Computed values

Within r²SCAN, a (331)-oriented full-Heusler Co$_{2}$FeAl surface is found to have a work function of 4.49 eV.

The (112) surface of Sc2Ni2Zn in Immm (no spin) was studied in r²SCAN, where its work function equals 3.79 eV.

Within r2SCAN+rVV10, a (201)-oriented MgIn$_{2}$Ge$_{2}$ surface in #127 is found to have a work function of 4.03 eV.

a (010)-oriented BaRhSn surface in #62 was studied in r²SCAN, where its work function equals 2.65 eV.

Within r²SCAN, a (011)-oriented Sc$_{6}$MgIr$_{5}$ surface in #71 is found to have a work function of 3.23 eV.

a (111)-oriented Zr$_{5}$AlPb$_{2}$ surface in #140 was studied in r²SCAN, where its work function equals 3.81 eV.

a (150)-oriented Sc$_{2}$Ni$_{4}$Ga$_{3}$ surface in #64 (NM calculation) was studied in r²SCAN, where its work function equals 4.07 eV.

Within r²SCAN, a (301)-oriented Fe$_{8}$Co surface in #139 is found to have a work function of 4.91 eV.

Within r²SCAN, a (11$\bar{2}$0)-oriented MgTi$_{4}$Co$_{5}$ surface in #166 is found to have a work function of 4.27 eV.

a (10$\bar{1}$0)-oriented Zr$_{4}$InC$_{3}$ surface in #194 was studied in r²SCAN, where its work function equals 3.56 eV.

The (2-1-12) surface of Hf6CN2 in P-31m was studied in r²SCAN, where its work function equals 3.16 eV.

The (01-1) surface of Ni7PdSn8 in P-1 (no spin) was studied in r²SCAN, where its work function equals 4.41 eV.

Within r²SCAN, a (110)-oriented Sc$_{3}$MgC$_{4}$ surface in #71 is found to have a work function of 3.29 eV.

a (01$\bar{1}$2)-oriented Ba$_{5}$Cr$_{5}$O$_{14}$ surface in #164 was studied in r²SCAN, where its work function equals 3.67 eV.

a (010)-oriented Cr$_{3}$Rh$_{7}$ surface in #12 was studied in r²SCAN, where its work function equals 4.69 eV.

Within r²SCAN, a (121)-oriented Ba$_{5}$SbI$_{4}$ surface in #87 is found to have a work function of 2.45 eV.

The (100) surface of B20 RhSi in P213 was studied in r²SCAN, where its work function equals 4.55 eV.

Within r²SCAN, a (001)-oriented Mn$_{3}$Co$_{4}$Sn surface in #139 is found to have a work function of 4.17 eV.

a (150)-oriented ZrTi$_{2}$C surface in #65 was studied in r²SCAN, where its work function equals 3.84 eV.

Within r²SCAN, a (112)-oriented CaAg$_{2}$Ge$_{2}$ surface in #139 is found to have a work function of 4.27 eV.

Within r²SCAN, a (01$\bar{1}$2)-oriented ThHf$_{2}$Co$_{9}$ surface in #166 is found to have a work function of 4.21 eV.

Within r2SCAN+rVV10, a (010)-oriented PdAg$_{2}$S surface in #63 is found to have a work function of 4.63 eV.

a (001)-oriented Ag$_{5}$Te$_{4}$ surface in #87 was studied in r2SCAN+rVV10, where its work function equals 4.93 eV.

Within r2SCAN+rVV10, the (100) surface of In5Bi2Te in I4/mcm is found to have a work function of 4.31 eV.

Within r²SCAN, a (112)-oriented SrPd$_{2}$As$_{2}$ surface in #139 is found to have a work function of 3.89 eV.

Within r²SCAN, a (105)-oriented NdGeSi surface in #74 is found to have a work function of 3.69 eV.

a (105)-oriented Tb$_{3}$P$_{2}$S surface in #71 was studied in r²SCAN, where its work function equals 2.99 eV.

a (010)-oriented Sc$_{2}$ZrN$_{3}$ surface in #71 was studied in r²SCAN, where its work function equals 2.07 eV.

a (001)-oriented La$_{4}$Cu$_{2}$O surface in #12 was studied in r2SCAN+rVV10, where its work function equals 2.45 eV.

Within r²SCAN, a (031)-oriented scandium monoxide surface in #59 is found to have a work function of 3.30 eV.

Within r²SCAN, a (0001)-oriented Ho$_{4}$S$_{3}$ surface in #166 is found to have a work function of 3.85 eV.

a (103)-oriented Tb$_{2}$Al surface in #62 was studied in r²SCAN, where its work function equals 3.16 eV.